the W(110)/wz-Al0.67Sc0.33N(0001)/W(110) heterostructure under short-circuit conditions (8 cation planes thick, ordered alloy with zigzag chains of the rarer cation, bcc W strained to fit the film, abrupt single-domain model, with 1/3 N added for each outermost cation at its top interface, polarized away from the top interface) was studied in PBEsol with a finer k-mesh on r2SCAN+rVV10 geometries (remark: not checked against measurements; includes any change in the interface's reconstruction), where its energy of the N-enriched interface relative to the stoichiometric one (N2 reservoir at 0 K, no corrections) equals -0.87 eV per N added.
Within PBEsol on r2SCAN+rVV10 geometries, the short-circuited Pt/o-Hf0.5Zr0.5O2/Pt heterostructure (polar Pca2_1 phase, all layers (111)-oriented) (6 cation planes thick, ordered alloy, fcc Pt strained to fit the film, abrupt single-domain model, polarization counted from cubic fluorite, with 1/2 N added for each outermost cation at its top interface, polarized toward the top interface) (remark: not checked against measurements; an electrode reconstructed; an electrode reconstructed in the reference capacitor; includes any change in the interface's reconstruction) is found to have an energy of the N-enriched interface relative to the stoichiometric one (N2 reservoir at 0 K, no corrections) of 0.82 eV per N added.